GGA-PBE run on MgCdIn4O8 (F-43m) finished: alloy formation enthalpy from the Fd-3m parent compounds CdIn2O4 and MgIn2O4 = 7.926 meV/atom